Within r2SCAN+rVV10 shifted to the HSE06 gap, SrYAuSe₃ (Cmcm) is found to have an index of refraction along a at a wavelength of 589 nm of 3.08, an index of refraction along b at a wavelength of 589 nm of 2.99 and a refractive index along the c axis at 589 nm of 3.09.
TiTaFeRu (P4mm) was studied in r²SCAN, where its K0 equals 210 GPa.